Calculated properties

crystal, space group, case, functional, result
LiGaAl2As2Se2, P-4m2, "light: 520, lifetime: 1, gap: G0W0, bands: semilocal", "a photovoltaic cell's simulation (drift-diffusion, with G0W0's gap and AMSET on r2SCAN's bands)", optical-to-electrical conversion efficiency under 520 nm laser irradiation 0.00 %
CaPtGa2O5, P2_1/m, -, r²SCAN, enthalpy of formation -1.97 eV/atom